Computed values

orthorhombic ScInS3 in Cmc2_1, no. 36, start: r²SCAN | G0W0@r²SCAN | minimum over k of Ec(k) − Ev(k) in r2SCAN-based G0W0: 3.21 eV | Eg,dir − Eg (G0W0 on r2SCAN): 0.08 eV
orthorhombic Ti5Pd in Cmmm, no. 65 | r2SCAN meta-GGA | volume: 16.6 Å³ per atom
tetragonal Pt5Cd in P4/mmm, no. 123 | r2SCAN meta-GGA (remark: the magnetic order is undecided) | maximum atomic magnetic moment μ_max: 0.47 Bohr magnetons | magnetization: 0.00 T | magnitude of the spin polarisation P at the Fermi energy: 0.00 % | E(lowest non-FM order) − E(FM): -0.6 meV per magnetic atom
Cs3La3HgCd2Se9 in Cmcm | HSE06 hybrid DFT | calculated electronic band gap: 2.76 eV
chalcopyrite BeSiP2 | r²SCAN+rVV10 | D_calc: 2.48 g/cm³ | energy above the lowest-energy combination of other phases: -153 meV per atom | cohesive energy: 4.40 eV per atom
monoclinic La2Y3Pt4 in P2_1/c, no. 14, (101) surface plane | r2SCAN meta-GGA | specific surface energy: 1.07 J/m²
cubic Y2AgHg in Fm-3m, no. 225, (111) surface plane | r2SCAN meta-GGA | specific surface energy: 1.13 J/m²
triclinic Ba2FeZr3F20 in P1, no. 1 | r2SCAN meta-GGA (remark: the magnetic order is undecided) | net magnetization: 0.15 μB per atom
trigonal Zr3C2N in P-3m1, no. 164, P_i | r2SCAN meta-GGA (remark: with one N atom pushed out of its site) | binding energy Eb of one inserted P atom: -5.24 eV | partial atomic volume of a single added P atom: 20.9 Å^3
tetragonal Sr2HfO4 in P4_2/ncm, no. 138 | r2SCAN meta-GGA | bulk modulus K: 129 GPa
monoclinic AlSn16(BF4)7F28 in Cm, no. 8 | r²SCAN+rVV10 | volume: 15.2 Å³ per atom
monoclinic GaAl2N3 in Cm, no. 8 | r2SCAN meta-GGA | D_calc: 4.27 g/cm³ | energy above the lowest-energy combination of other phases: 6 meV per atom | cohesive energy: 5.36 eV per atom
cubic TcSi in P2_13, no. 198, (100) surface plane | r2SCAN meta-GGA | specific surface energy: 2.54 J/m²
6H-Ba4Ta2O9 in P6_3/m, no. 176, F_i | r2SCAN meta-GGA (remark: with the framework broken) | binding energy Eb of one inserted F atom: 1.89 eV
tetragonal TiRh4 in I4/m, no. 87, V_Rh[0], Rh-rich | r2SCAN meta-GGA | formation enthalpy: 2.18 eV
Mg4Nb2O9 in P-3c1 | DD-r²SCANH with spin-orbit coupling | calculated electronic band gap: 6.59 eV
Pd3Se4 in C2/m, (001) surface | RPBE | vacuum work function: 5.13 eV
triclinic Sc17Ir6VO36 in P1, no. 1 | HSE06 hybrid DFT | calculated electronic band gap: 3.20 eV
BaSrZnTeO6 in F-43m | r2SCAN meta-GGA | volume: 13.0 Å³ per atom
orthorhombic Sr3NiZn2 in Pnma, no. 62, (101) surface plane | r²SCAN+rVV10 | vacuum work function: 2.56 eV
leiteite ZnAs2O4 | HSE06 hybrid DFT | calculated electronic band gap: 4.84 eV
Bi4As2S3 in P-3m1, Cl on As's site | a hydrogen-like model (on r²SCAN+rVV10's band mass) (remark: a hydrogen-like estimate) | donor ionisation energy (EC − ED): 0.00 eV | deepest defect level measured from the nearest band edge: 0.00 eV
tetragonal KNaGdTaO5 in P4/nmm, no. 129, (101) surface plane | r2SCAN meta-GGA | specific surface energy: 0.63 J/m²
Zr8In in I4/mmm | r²SCAN+rVV10 | volume: 22.8 Å³ per atom